Computed values

Y3Pd4Al7 in C2/m | r2SCAN | mean net atomic charge of Y from Bader analysis: 1.68 e | mean net atomic charge of Pd from Bader analysis: -2.82 e | mean net atomic charge of Al from Bader analysis: 0.90 e
Rh$_2$CrSb in #139 | r2SCAN | mean net atomic charge of Rh from Bader analysis: -0.62 e | mean net atomic charge of Cr from Bader analysis: 0.91 e | mean net atomic charge of Sb from Bader analysis: 0.34 e
SrYNi$_{10}$ in #47 | r2SCAN | mean net atomic charge of Sr from Bader analysis: 1.29 e | mean net atomic charge of Y from Bader analysis: 1.74 e | mean net atomic charge of Ni from Bader analysis: -0.30 e
Ba4Ir6O19 in I23 | r2SCAN | mean net atomic charge of Ba from Bader analysis: 1.64 e | mean net atomic charge of Ir from Bader analysis: 2.06 e | mean net atomic charge of O from Bader analysis: -1.00 e